First-principles data

With r²SCAN+rVV10, we obtain for the reaction C2H5* + H* → C2H6(g) (recombinative desorption) at two top atoms that face each other across a trough (In-C2H5 and Sb-H) on InSb (110) surface, otherwise clean (A = 1.80 nm² per surface cell) (remark: this method missed its lab check on barriers) an activation energy of 0.77 eV and a reverse barrier from the adsorbed products of 2.08 eV.

Calculations on the aqueous cleavage of the Si-Br bond of Si(SiH3)3-Br (a cluster model of silicon after a halogen's etch) by F⁻ (4 further explicit waters, etchant at 1 mol/L, associative path) with PBE0-D3(BJ)/SMD//B3LYP-D4 (remark: this method missed its lab check; no saddle was found, so a constrained structure stands in for it) yield a G(TS1) − G(separated reactants) for Si–F formation at 25 °C of 31.9 kJ mol⁻¹ and a Gibbs energy at 25 °C of the second transition state, where the silicon–bromine bond breaks, referenced to infinitely separated reactants of -27.9 kJ mol⁻¹.

With LAK ΔSCF on r²SCAN geometries, we obtain for a random atom in amorphous In-Ga-Zn oxide (In:Ga:Zn = 1:3:2) (defect-free) (remark: not checked against measurements; a learned potential made the glass) an average Zn 2p binding energy shift of 16 sites with respect to the Zn average in the defect-free film of -0.04 eV, a Zn 2p core-level binding energy shift relative to the Zn average in the defect-free film (minimum over 16 sites) of -0.43 eV, a XPS binding-energy shift of Zn 2p from the zinc average in the defect-free film (highest value among 16 sites) of 0.36 eV, a 1σ scatter in ΔEB(Zn 2p) over 16 sites of 0.22 eV and an avg. ΔBE(Zn 2p) (9 sites bonded to 4 O, vs. mean Zn BE of the defect-free film) of -0.02 eV.

With r2SCAN meta-GGA, we obtain for Zr at the (21-31) twin boundary in hcp Ru (substituting for Ru 2.2 Å from the boundary plane, one solute atom per 0.93 nm²) (remark: this method missed its lab check) an energy of the segregated solute minus that of the solute on a substitutional site in bulk Ru of -0.81 eV.

With harmonic transition-state theory on rev-vdW-DF2, we obtain for the reaction dmap* → CH3N(CH3)CH2C(CH3)O* + H* on Al/Cu-terminated θ-CuAl2(101) (dmap: 1-dimethylamino-2-propoxide) (remark: this method missed its lab check on barriers; the barrier may be too low, as DFT didn't follow the whole path) a log10 k_fwd (s⁻¹) at 200 °C of -2.6, a log10 k_fwd (s⁻¹) at 300 °C of 0.2, a log10 k_fwd (s⁻¹) at 400 °C of 2.2 and a log10(k_rev/s⁻¹) at 300 °C, per site at unit coverages of 5.4.

Calculations on a free-standing (111) slab of polar orthorhombic (Pca21) Hf0.5Zr0.5O2 with 6 cation layers (polar axis c, Hf and Zr in alternate planes, with 1 × (OH⁻ added on the positive face and H⁺ added on the negative face), doped with 1 Si for Hf per 45 Å² cell, dopants in the middle layers) with one-shot HSE06 on r²SCAN+rVV10 orbitals and geometries (remark: not checked against measurements) yield a solution energy with α-cristobalite consumed and monoclinic HfO2 released of 2.306 eV per Si.

With r2SCAN meta-GGA, we obtain for an O atom (bonded to 1 In and 2 Ga; 2.63 Å from the defect) at interstitial H (charge +1; as a hydroxyl; nearest metals Ga at 2.3 Å, Ga at 2.5 Å, Ga at 2.7 Å, In at 2.9 Å and In at 3.1 Å) in non-crystalline In-Ga oxide of metal composition In:Ga = 1:5 (remark: not checked against measurements; a learned potential made the glass; without the cell's charged background, about 0.2 eV higher per unit of positive charge; with the core hole its sign may differ) an initial-state oxygen 1s core-electron binding energy minus its mean value in the film without defects of -0.41 eV and an initial-state contribution to the O 1s binding energy shift, referenced to the same atom with no defect present of 0.18 eV.

Calculations on CoH* → Co* + H* on CoSi2(110) (Co/Si termination) with harmonic transition-state theory on RPBE//rev-vdW-DF2 yield a log10 k_fwd (s⁻¹) at 200 °C of 10.0, a log10 k_fwd (s⁻¹) at 300 °C of 10.5, a log10 k_fwd (s⁻¹) at 400 °C of 10.9 and a log10(k_rev/s⁻¹) at 300 °C, per site at unit coverages of 9.6.